Calculated properties

compound & space group & case & functional & remark & substitution energy E$_{sub}$ [eV] \\
\hline
Hf$_{2}$Zr$_{2}$C$_{3}$O & R$\bar{3}$m, no. 166 & S$_{\mathrm{O}}$ defect, 1 out of 4 & BEEF-vdW & doubtful: it includes the strain energy of another functional's geometry & 3.00 \\
Mg$_{3}$Nb$_{6}$O$_{11}$ & P$\bar{3}$m1, no. 164 & Ba$_{\mathrm{Mg}}$ defect (6-fold site), 1 out of 6 & HSE06 hybrid DFT & doubtful: it includes the strain energy of another functional's geometry & 3.16 \\
stannite Cu$_{2}$HgSnSe$_{4}$ & I$\bar{4}$2m, no. 121 & Mg$_{\mathrm{Sn}}$ defect, 1 out of 4 & HSE06 hybrid DFT & doubtful: it includes the strain energy of another functional's geometry & -0.14 \\
CaLa$_{4}$Te$_{5}$ & I4/m, no. 87 & I$_{\mathrm{Te}}$ defect (next to 1 Ca and 5 La), 1 out of 15 & MS-PBEl & doubtful: it includes the strain energy of another functional's geometry & 1.30 \\
Sr$_{2}$MgGa$_{3}$Sn$_{4}$ & C222, no. 21 & Zn$_{\mathrm{Sn}}$ defect (site 1 of 3), 1 out of 12 & DFT (PBEsol) & - & -0.11 \\
h-ScRuSi & - & Ga$_{\mathrm{Si}}$ defect (9-fold site), 1 out of 9 & DFT (PBEsol) & - & 0.71 \\
HfMn$_{8}$Al$_{3}$ & P3m1, no. 156 & Zn$_{\mathrm{Al}}$ defect (next to 3 Al, 1 Hf and 12 Mn), 1 out of 9 & DFT (PBEsol) & - & 1.05 \\
Pd$_{3}$Ge & I4/mcm, no. 140 & Li$_{\mathrm{Pd}}$ defect (13-fold site), 1 out of 24 & PET-OMat-S (machine-learned potential) & - & -0.36 \\
Fe$_{3}$Te$_{4}$ & R$\bar{3}$, no. 148 & S$_{\mathrm{Te}}$ defect (3-fold site), 1 out of 16 & r2SCAN meta-GGA & - & -0.52 \\
Ca$_{2}$LaCu & P4mm, no. 99 & Au$_{\mathrm{Cu}}$ defect, 1 out of 8 & PET-OMat-S (machine-learned potential) & - & -1.44 \\
CsHS$_{2}$O$_{7}$ & P$\bar{1}$, no. 2 & N$_{\mathrm{O}}$ defect (site 7 of 7), 1 out of 28 & r2SCAN meta-GGA & - & 3.90 \\
Heusler FeCo$_{2}$Ge & Fm$\bar{3}$m, no. 225 & Mo$_{\mathrm{Fe}}$ defect, 1 out of 8 & SevenNet-0 (machine-learned potential) & - & 0.58 \\